DFT results

K2ThSb2 in P-3m1; r²SCAN; density: 4.841 g cm⁻³; mean nearest-neighbour (NN) spacing: 3.302 angstrom; lattice parameter a: 4.919 angstrom; c: 9.064 angstrom; mean distance between the potassium site and the 7 closest atoms: 3.573 angstrom